DFT results

RPBE//rev-vdW-DF2 run on atomic C adsorbed on Si-terminated PtSi(011) (axes b < a < c), cell cross-section 1.58 nm^2 (remark: not checked against measurements; the surface itself rearranges) finished: mean formation energy per adsorbate (10.1 per nm², against CH4(g) and H2(g)) = 3.57 eV
DLPNO-CCSD(T)/CBS//B3LYP-D4 plus ωB97M-V/SMD solvation run on OH⁻-mediated Si–N bond breaking in the Si(NH2)2F-NH2 cluster model of silicon nitride in water, associative pathway, 3 additional explicit waters, etchant concentration 1 mol/L (remark: this method missed its lab check) finished: Gibbs energy of the reactant complex relative to the separated reactants (25 °C) = 32.7 kJ/mol, Gibbs energy of the first transition state relative to the separated reactants (Si-O forms and H transfer, 25 °C) = 67.0 kJ/mol, Gibbs energy of the first intermediate relative to the separated reactants (adduct, 25 °C) = 2.1 kJ/mol, Gibbs energy of the second transition state relative to the separated reactants (H transfer, 25 °C) = 13.1 kJ/mol, Gibbs energy of the second intermediate relative to the separated reactants (adduct, 25 °C) = -2.4 kJ/mol, Gibbs energy of the third intermediate relative to the separated reactants (adduct, 25 °C) = -4.4 kJ/mol
ωB97M-V//ωB97X-D3(BJ) run on the gas-phase dissociation TaF4(NCO) → TaF4 + NCO (remark: not checked against measurements) finished: bond dissociation energy at 0 K = 4.55 eV
r²SCAN + T-matrix and Boltzmann transport run on wurtzite gallium nitride [P6_3mc], interstitial zinc atom, defects of charge +2 at 1×10²⁰ cm⁻³, no scattering by free electrons or holes, mean over crystal directions (remark: this method missed its lab check on dopants that give free carriers; the defect's scattering is probably a little low) finished: reduction of the lattice thermal conductivity at 300 K = 59 %, added thermal resistivity at 300 K = 5.9 m K/kW
detailed balance with unit sticking on rev-vdW-DF2 run on Al(C2H5)2I* on Al/Sc-terminated Al3Sc(111) (remark: this method missed its lab check on binding energies; an adsorbate has partly split; some starts fell apart, so it may be short-lived) finished: log10 of the desorption rate constant in s⁻¹ (200 °C) = -2.8, log10 of the desorption rate constant in s⁻¹ (300 °C) = 0.8, log10 of the desorption rate constant in s⁻¹ (400 °C) = 3.3
rev-vdW-DF2 with HSE06 band edges run on PZT 50/50 [R3m], interstitial arsenic atom, using elemental reference phases for the atomic chemical potentials (remark: a lower state may be missing; not checked against measurements) finished: formation energy with Fermi level in mid gap = 3.16 eV, most stable charge with Fermi level in mid gap = 3 e
HSE06 run on monoclinic hafnium oxide [P2_1/c], interstitial molybdenum atom, charge +3, spin 1/2, about C1 symmetry, nucleus: Mo with 7 O at 2.03 to 2.29 Å and 1 Hf at 2.50 Å, part of the defect and with the most spin (remark: not checked against measurements; the sign means little, as η is near 1) finished: quadrupole coupling eQVzz/h of ⁹⁵Mo = -9.05 MHz, field-gradient asymmetry η = 1
r²SCAN on r²SCAN+rVV10 geometries run on p(2×2) asymmetric-dimer reconstruction of clean Si(100), O atom (bonded to C, and to Si of the surface; O-C 1.20 Å, O-surface Si 1.95 Å) of intact adsorbed W(CO)6, adsorbed at a surface density of 0.85 × 10¹⁴ per cm² (remark: at best metastable, as a reacted form is lower) finished: Bader charge of O (ground state) = -1.34 e
transition-state theory on rev-vdW-DF2//r²SCAN+rVV10 run on amorphous SiO2 with 4.1 OH/nm², reaction O-H* + MoO2Br2 → O-MoO2Br* + HBr at a full inhibitor layer of acetic acid (bound by AcOH + OH* → C2H3O2* + H2O; 3.4 per nm²), less one molecule per cell,, cell footprint 1.45 nm², gas pressure set to 10 Pa (remark: not checked against measurements; one patch of a glass that a learned potential made; the slab has a lower form; with estimated vibrations) finished: log10 of the net rate per site in s⁻¹, ignoring competing reactions (250 °C) = -2.4, log10 of the net rate per site in s⁻¹, ignoring competing reactions (400 °C) = -2.1, log10 of the net rate per site in s⁻¹, ignoring competing reactions (550 °C) = -1.8
HSE06 ΔSCF on r²SCAN geometries run on amorphous In-Ga-Zn oxide (In:Ga:Zn = 5:1:3), In atom (with a share of the trapped electrons; neighbours O at 2.26, 2.32, 2.47 and 2.51 Å; nearest metal Ga at 3.12 Å; 3.08 Å from the defect) at interstitial H (charge -1; as a hydroxyl; nearest metals Zn at 2.4 Å, In at 2.5 Å, In at 2.6 Å, In at 2.9 Å and In at 3.1 Å) (remark: not checked against measurements; a learned potential made the glass; it may ionize in a larger cell; metals trap two of the electrons, and in HSE06 such forms are almost never as stable as charge +1; includes a lasting rearrangement of the glass; without the cell's charged background, about 0.2 eV higher per unit of positive charge) finished: core-level In 3d binding-energy shift (relative to its element's mean in the defect-free film) = -0.57 eV
r²SCAN (VASP) run on gallium antimonide [F-43m], Sc_Ga at the (110) APB, q = 0 finished: Bader charge of Sc (on the site nearest the fault plane) = 1.5 e, shortest Sc-Ga distance (on the site nearest the fault plane) = 2.660 Å, displacement of Sc off its site (on the site nearest the fault plane) = 0.17 Å, Bader charge of Sc (far from the fault) = 1.5 e, shortest Sc-Sb distance (far from the fault) = 2.812 Å, displacement of Sc off its site (far from the fault) = 0.01 Å
r2SCAN run on cobalt disilicide [Fm-3m] finished: mean Bader charge of Co = -1.16 e, mean Bader charge of Si = 0.58 e